Simulation summary

Formula  Symmetry  Method  Result
Bi2 Sn3 Te6  R$\bar{3}$m, rhombohedral  r2SCAN+rVV10  density 7.00 g/cm³; energy above competing phases 3 meV/atom; cohesive energy 3.05 eV/atom
Al1 Cr2 S4  Fd$\bar{3}$m, cubic  r²SCAN  volume 18.1 Å³ per atom